First-principles data

[DFT-r2SCAN] AgAlHg [P-3m1], (10-12) face: surface energy = 0.43 J/m2
[DFT-r2SCAN] Sr2La2Mg2TaSbO12 [R3], (10-14) surface (remark: may be polar): surface energy = 1.45 J/m2
[DFT-r2SCAN] BaHfKNO5W [Imm2], (110) face: surface energy = 1.21 J/m2
[DFT-r2SCAN] CrTi3N4 [Pm-3m], (100) surface: surface energy = 1.37 J/m2
[DFT-r2SCAN] N18Na8Ta9 [C2/m], (33-2) face: surface energy = 0.95 J/m2
[DFT-r2SCAN] Ga2OTi6 [Fm-3m], (311) face: surface energy = 2.21 J/m2
[r2SCAN+rVV10] Cs5PtRbTe2 [Pm], (001) face: surface energy = 0.27 J/m2
[DFT-r2SCAN] CSi3Ti5 [P6_3/mcm], (11-20) face: surface energy = 2.28 J/m2
[DFT-r2SCAN] Ge3Ni2Zn [P-4m2], (113) face, non-spin-polarized: surface energy = 1.16 J/m2
[r2SCAN+rVV10] AlNSiTe2 [P3m1], (11-21) face: surface energy = 0.35 J/m2
[DFT-r2SCAN] BaCaAgIO6 [Pc], (011) surface: surface energy = 0.63 J/m2
[DFT-r2SCAN] GaAl3N4 [Pmn21], (100) surface: surface energy = 2.38 J/m2
[DFT-r2SCAN] CdO16Sn11Sr4 [P1], (110) face: surface energy = 0.46 J/m2
[r2SCAN+rVV10] calcite-type NNaO3, (10-17) face: surface energy = 0.36 J/m2
[DFT-r2SCAN] Ge2Rh2Tm [I4/mmm], (105) face: surface energy = 1.33 J/m2
[r2SCAN+rVV10] ordered Ba0.5Sr0.5SnSe2 [P2], (201) face: surface energy = 0.32 J/m2